Calculated properties

formula  symmetry  case  theory  result  expt.
GeSi7  P-43m  -  strained cells' stresses (r²SCAN)  longitudinal modulus used as AMSET input 184 GPa  -
BaSrCu2O4  P4/mmm  start: r²SCAN+U  G0W0 from r²SCAN+U with spin-orbit coupling  Eg (G0W0+SOC, starting from r2SCAN+U) 1.73 eV; exchange splitting of the conduction band minimum from G0W0 on top of r2SCAN+U including spin-orbit coupling 0.00 eV  -
YPdAl  Pnma, no. 62  -  DFT-r2SCAN  magnetic moment 0.00 μB per atom  -
YInS3  Pnma, no. 62  element: In  r²SCAN, harmonic  lowest Γ-point optical phonon frequency (r2SCAN, negative if imaginary) 59 cm^-1; max. phonon frequency at q = 0 (r2SCAN, without NAC) 322 cm^-1; lowest r2SCAN vibrational frequency among modes that double the unit cell (negative for an imaginary mode) 33 cm^-1; frequency of the leading phonon instability in r²SCAN (negative, 0 if no mode is unstable) 0 cm^-1; max. phonon freq. (r2SCAN) 327 cm^-1; average phonon frequency (r2SCAN) 186 cm^-1  -
ScAsTe  P4/nmm, no. 129  temperature: 300  DFT-HSE06  four-phonon scattering fraction for heat-carrying phonons at room temperature (BTE, HSE06) 18.3 %; κ-weighted median phonon MFP (HSE06, BTE, 300 K) 8.7 nm  -
HfTi2O6  P42/mnm, no. 136  -  DFT-r2SCAN  heat of formation -3.47 eV atom⁻¹  -
La2SnO5  P21/c, no. 14  -  DFT-r2SCAN  r2SCAN-BTE κl ∥ a at room temperature 2.31 W/m·K; lattice contribution to the thermal conductivity along b at room temperature (Boltzmann transport, r2SCAN meta-GGA) 2.77 W/m·K; κL along c at room temperature (r2SCAN-BTE) 3.22 W/m·K; phonon mean free path at which the normalized cumulative κL reaches 0.5 (BTE with r2SCAN, T = 300 K) 24.4 nm; average LTC at room temperature excluding isotope scattering, from r2SCAN Boltzmann transport calculations 2.73 W/m·K; Γ_4ph/Γ_total of heat-carrying phonons at room temperature (r2SCAN, BTE) 5.7 %  -
SbAsS3  Pnma, no. 62  -  HSE06+D3  computed band gap 1.67 eV  SbAsS3 (amorphous): optical gap = 1.93 eV (film, 298 K, indirect allowed Tauc fit, as-prepared, optical transmission)
Cu2CdSiTe2Se2  C2, no. 5  -  DFT-r2SCAN  density 5.63 g cm⁻³; signed distance to the hull of all other phases (positive above) 28 meV/atom; cohesive energy 3.23 eV atom⁻¹  -
Cu2NiO4  C2/c, no. 15  -  r²SCAN+U  volume per atom 9.7 Å³/atom  -
Pd3Te4  P-3m1  -  r²SCAN+rVV10  K0 86 GPa  -
BaMnTeO6  P312, no. 149  temperature: 300  Boltzmann equation in the hybrid HSE06  phonon ⟨Γ/ω⟩ at room temperature (HSE06, BTE) 0.83 %; proportion of lattice thermal conductivity due to interband phonon tunnelling at room temperature (Boltzmann transport, HSE06) 1.61 %  -